zinc blende GeSi, substitutional Se on the Ge site, ordered model, charge +1, 1 unpaired electron | r2SCAN | on-site IFC of Se (softest axis) 5.3 eV/Å² | on-site force constant of Se along the intermediate principal axis 5.3 eV/Å² | on-site force constant of Se along the stiffest direction 6.8 eV/Å²
cubic AlAs, substitutional Se on the As site, charge +1 | HSE06 | on-site IFC of Se (isotropic) 7.6 eV/Å²
cubic BAs (space group F-43m), Se on As's site, charge +1 | PBEsol | on-site IFC of Se (isotropic) 16.0 eV/Å²